Calculated properties

At the HISS level, BaAg(SO4)2 (C2/m) shows a calculated band gap by HISS of 3.18 eV and a calculated excess of the least direct gap over the band gap by HISS of 0.03 eV.